(100)-oriented SnPd<sub>6</sub>Te<sub>2</sub> surface (#107), thickness t = 8.0 Å
functional: MACE-MPA-0 (machine-learned potential)
surface energy: 0.81 J/m²

Ag<sub>2</sub>Ni<sub>4</sub>MgLi<sub>11</sub> (#8)
functional: MACE-MPA-0 (machine-learned potential)
heat of formation: 0.01 eV atom⁻¹

NbTi<sub>2</sub>Sb (#123)
functional: HSE06
elastic constant C<sub>33</sub>: 305.4 GPa
elastic constant C<sub>44</sub>: 82.05 GPa
polycrystalline Poisson's ratio ν (Hill average): 0.266
longitudinal sound velocity v<sub>l</sub> (polycrystalline): 5.944 km/s
polycrystalline shear wave velocity: 3.358 km/s
θ<sub>D</sub> from elastic constants: 425.4 K

Al<sub>2</sub>NP (#160)
functional: PBEsol
elastic constant C<sub>44</sub>: 48.52 GPa
polycrystalline Poisson's ratio ν (Hill average): 0.297
empirically estimated Vickers hardness: 8.076 GPa
longitudinal sound velocity v<sub>l</sub> (polycrystalline): 8.207 km/s
polycrystalline shear wave velocity: 4.411 km/s
θ<sub>D</sub> from elastic constants: 595.3 K

(001)-oriented BiCuO<sub>3</sub> surface (#14), thickness t = 12.6 Å
functional: PBEsol+U
remark: doubtful: it includes the strain energy of another functional's geometry
surface energy: 0.50 J/m²

CuHgInTe3 (Cm), (010) surface, 11.1 Å film
functional: r2SCAN
mean nearest-neighbor separation: 2.639 angstrom
extent of the slab's atomic coordinates along the surface normal: 9.574 angstrom
min. internuclear distance: 2.510 angstrom

HfTiSe3Te (P21/m), In substituting for Ti, 1 in 4
functional: TASK
remark: doubtful: the average over energy may be far from the value at the Fermi level itself, and can even change the other way
electronic DOS in a window of about ±0.4 eV centered on the Fermi energy: 0.249 states/eV per atom

(001)-oriented CuBaSe<sub>2</sub> surface (#129), thickness t = 9.4 Å
functional: r²SCAN+SOC
electronic DOS in a window of about ±0.2 eV centered on the Fermi energy: 0.460 states/eV per atom

Al<sub>2</sub>ZrSc<sub>9</sub> (#123), neutral Zr-on-Sc antisite defect (Zr<sub>Sc</sub>) (site 3 of 4), supercell size: 24 atoms
functional: HSE06
electronic DOS in a window of about ±0.4 eV centered on the Fermi energy: 0.923 states/eV per atom

RhTaZr<sub>2</sub> (#123)
functional: vdW-DF3-opt2
remark: doubtful: it includes the strain energy of another functional's geometry
heat of formation: -0.38 eV atom⁻¹

bct Si (I4/mmm)
functional: r2SCAN
lattice parameter a: 6.649 angstrom
lattice constant c: 3.842 angstrom
mass per unit volume: 2.197 g cm⁻³
mean nearest-neighbor separation: 2.342 angstrom
mean nearest-neighbour (NN) distance of silicon for a coordination number of 4: 2.360 angstrom
experiment: Si (cubic, Fd-3m): density = 2.33 g/cm³ (298 K)

NiCo<sub>4</sub>Si<sub>10</sub> (#139)
functional: PBEsol
incompressibility: 191 GPa

palmierite-type V<sub>2</sub>Sr<sub>3</sub>O<sub>8</sub>, substitutional Al on the vanadium site (Al<sub>V</sub>), x_Al = 12.5%
functional: r²SCAN+D3(BJ)-ATM
total magnetic moment per cell: 2 μB

AuRa<sub>2</sub>O<sub>3</sub> (#71)
functional: r2SCAN
lattice parameter a: 3.899 angstrom
b: 4.511 angstrom
lattice constant c: 13.55 angstrom
mass per unit volume: 9.712 g cm⁻³
mean nearest-neighbor separation: 2.325 angstrom
min. internuclear distance: 2.078 angstrom

Cu<sub>4</sub>La<sub>2</sub>GeP<sub>3</sub> (#115)
functional: MACE-MPA-0 (machine-learned potential)
cell volume per atom: 17.2 A^3/atom

Y<sub>3</sub>GeTe<sub>2</sub> (#12), substitutional I on the Te site (I<sub>Te</sub>) (site 1 of 3), 1 out of 12
functional: r2SCAN
electronic DOS in a window of about ±0.4 eV centered on the Fermi energy: 0.345 states/eV per atom

beta-YF3-type GdF<sub>3</sub>
functional: SevenNet-l3i5 (machine-learned potential)
heat of formation: -4.12 eV atom⁻¹
experiment: formation enthalpy = -404 kcal/mol (298 K)

(11-20)-oriented Al<sub>3</sub>Cu<sub>3</sub>Ag surface (#160), thickness t = 5.5 Å
functional: PET-MAD-S 1.6 (machine-learned potential)
remark: doubtful: the cells may differ in a second way, such as a distortion that only some of them made, so their differences needn't come from the stated change
surface energy: 1.19 J/m²

Ga3NPSb (P3m1)
functional: HSE06
remark: doubtful: it includes the strain energy of another functional's geometry
heat of formation: -0.02 eV atom⁻¹

Zn<sub>2</sub>Cd<sub>2</sub>Se<sub>3</sub>Te (#6)
functional: r2SCAN
calculated widest gap in the density of states around E<sub>F</sub>: 0.882 eV
calculated energy separation between the highest filled and lowest empty states: 0.882 eV

(100)-oriented ZnNaCsS<sub>2</sub> surface (#15), thickness t = 10.0 Å
functional: mTASK
ionisation energy: 4.58 eV

Zn<sub>2</sub>AgY<sub>5</sub> (#69), substitutional Ca on the Y site (Ca<sub>Y</sub>) (15-fold site), 1 out of 20
functional: r2SCAN
lattice parameter a: 10.43 angstrom
b: 10.47 angstrom
lattice constant c: 15.33 angstrom
avg. dopant–NN distance (15 neighbors): 3.586 angstrom
ΔV/V (per-atom volumes): 0.472 %

(100)-oriented NiHf<sub>2</sub>Si<sub>2</sub> surface (#127), thickness t = 9.2 Å
functional: HSE06
remark: doubtful: it includes the strain energy of another functional's geometry
surface energy: 2.18 J/m²

(110)-oriented Y<sub>2</sub>SiSe surface (#141), thickness t = 8.1 Å
functional: PBEsol
calculated electronic band gap: 0.00 eV

(100)-oriented YB<sub>2</sub>C surface (#55), thickness t = 6.7 Å
functional: LDA
E<sub>vac</sub> − E<sub>F</sub>: 2.93 eV

PtRu<sub>6</sub>Ta<sub>5</sub> (#12), neutral Ta vacancy (V<sub>Ta</sub>) (site 2 of 3), 24-site supercell, all Δμ = 0 relative to the elemental phases
functional: SevenNet-0 (machine-learned potential)
formation energy: 1.89 eV

Al<sub>2</sub>InP<sub>2</sub>As (#119)
functional: r²SCAN+D4
heat of formation: -0.56 eV atom⁻¹

Ga<sub>3</sub>In<sub>3</sub>PAs<sub>5</sub> (#6), substitutional Ge on the In site (Ge<sub>In</sub>) (next to 2 As and 2 P), 1 out of 6
functional: r2SCAN
lattice parameter a: 5.840 angstrom
b: 4.133 angstrom
lattice constant c: 12.38 angstrom
avg. dopant–NN distance (4 neighbors): 2.492 angstrom
ΔV/V (per-atom volumes): -0.548 %

RhCu2In (I-4m2), (100) surface, 3.9 Å film
functional: GAM
electronic DOS in a window of about ±0.2 eV centered on the Fermi energy: 0.484 states/eV per atom

YbPb3 (Pm-3m), (111) surface, 5.6 Å film
functional: TM
remark: doubtful
electronic DOS in a window of about ±0.2 eV centered on the Fermi energy: 0.590 states/eV per atom

(010)-oriented Y<sub>6</sub>SbTe<sub>3</sub>S<sub>2</sub> surface (#12), thickness t = 6.2 Å
functional: HSE06
electronic DOS in a window of about ±0.2 eV centered on the Fermi energy: 0.492 states/eV per atom

Au2Cu (I4/mmm), (001) surface, 16.5 Å film
functional: HSE06
remark: doubtful: it includes the strain energy of another functional's geometry
surface energy: 0.75 J/m²